{"compound": "willemite-II Si3N4", "space_group": "I-43d", "system": "In substituting for Si, 16.7% In", "method": "PBEsol", "M_tot per cell [μ_B]": 0.981, "largest atomic spin magnetic moment [μ_B]": 0.120}
{"compound": "ordered Mg0.6Zn0.4O", "space_group": "C2/m, #12", "system": "neutral Zn vacancy (VZn), 30-atom simulation cell", "method": "PBE", "M_tot per cell [μ_B]": 2, "largest atomic spin magnetic moment [μ_B]": 0.205}
{"compound": "ordered In0.8Al0.2P", "space_group": "Cm, #8", "system": "neutral In vacancy (VIn) (site 4 of 4), 30-atom simulation cell", "method": "PBE", "remark": "doubtful: the moment doesn't fit the electron count, so bands are partly filled on this k-mesh", "M_tot per cell [μ_B]": 0.580, "largest atomic spin magnetic moment [μ_B]": 0.141}
{"compound": "HfSeS", "space_group": "P3m1, #156", "system": "Ga atom occupying a Hf lattice site (GaHf) (site 1 of 2), 1 out of 8", "method": "PBE+D3(BJ)", "remark": "doubtful", "M_tot per cell [μ_B]": 0.377, "largest atomic spin magnetic moment [μ_B]": 0.034}